Simulation summary

[MACE-MPA-0 (machine-learned potential)] PtHgF6 in #148: second-order elastic constant C44 = 21.52 GPa, Poisson's ratio (Hill) = 0.332, isotropic aggregate VP = 2.575 km s⁻¹, transverse elastic wave velocity in the polycrystal = 1.292 km s⁻¹, elastic Debye temperature θD = 174.6 K
[WC] Cu3Li in #221: second-order elastic constant C44 = 76.14 GPa, Poisson's ratio (Hill) = 0.327, isotropic aggregate VP = 4.899 km s⁻¹, transverse elastic wave velocity in the polycrystal = 2.485 km s⁻¹, elastic Debye temperature θD = 369.1 K
[PET-OMAD-S (machine-learned potential)] InZn2Y2 in #127: second-order elastic constant C44 = 51.69 GPa, Poisson's ratio (Hill) = 0.268, isotropic aggregate VP = 4.202 km s⁻¹, transverse elastic wave velocity in the polycrystal = 2.364 km s⁻¹, elastic Debye temperature θD = 280.0 K
[PET-OMat-S (machine-learned potential)] SrPdNiBiSb in P4/nmm: second-order elastic constant C44 = 10.31 GPa, Poisson's ratio (Hill) = 0.379, isotropic aggregate VP = 3.317 km s⁻¹, transverse elastic wave velocity in the polycrystal = 1.462 km s⁻¹, elastic Debye temperature θD = 172.1 K
[PET-OMat-S (machine-learned potential)] MnMoCaP2 in #119: second-order elastic constant C44 = 56.37 GPa, Poisson's ratio (Hill) = 0.211, isotropic aggregate VP = 4.467 km s⁻¹, transverse elastic wave velocity in the polycrystal = 2.703 km s⁻¹, elastic Debye temperature θD = 346.3 K
[MACE-MPA-0 (machine-learned potential)] AgAlTiO4 in I-4: second-order elastic constant C44 = 13.47 GPa, Poisson's ratio (Hill) = 0.320, isotropic aggregate VP = 4.117 km s⁻¹, transverse elastic wave velocity in the polycrystal = 2.120 km s⁻¹, elastic Debye temperature θD = 279.9 K
[HISS] MgTiF6 (magnesium fluorotitanate) in #148 (remark: doubtful: the cell may not be fully relaxed): second-order elastic constant C44 = 56.86 GPa
[PET-OMat-S (machine-learned potential)] RuCo3La2Ge4 in #115: second-order elastic constant C44 = 67.63 GPa, Poisson's ratio (Hill) = 0.296, isotropic aggregate VP = 4.675 km s⁻¹, transverse elastic wave velocity in the polycrystal = 2.517 km s⁻¹, elastic Debye temperature θD = 320.3 K
[r2SCAN] LiNiMg2 in #225: second-order elastic constant C44 = 45.16 GPa, Poisson's ratio (Hill) = 0.257, isotropic aggregate VP = 5.804 km s⁻¹, transverse elastic wave velocity in the polycrystal = 3.320 km s⁻¹, elastic Debye temperature θD = 438.4 K
[SevenNet-l3i5 (machine-learned potential)] V2NiCoAs4 in #164: second-order elastic constant C44 = 83.26 GPa, Poisson's ratio (Hill) = 0.359, isotropic aggregate VP = 5.555 km s⁻¹, transverse elastic wave velocity in the polycrystal = 2.605 km s⁻¹, elastic Debye temperature θD = 353.7 K
[MACE-MPA-0 (machine-learned potential)] Ru4ZrMg2Ge in #123: second-order elastic constant C44 = 56.72 GPa, Poisson's ratio (Hill) = 0.322, isotropic aggregate VP = 5.421 km s⁻¹, transverse elastic wave velocity in the polycrystal = 2.778 km s⁻¹, elastic Debye temperature θD = 370.8 K
[PET-OMat-S (machine-learned potential)] Ga3Co4Ni in #123: second-order elastic constant C44 = 109.9 GPa, Poisson's ratio (Hill) = 0.342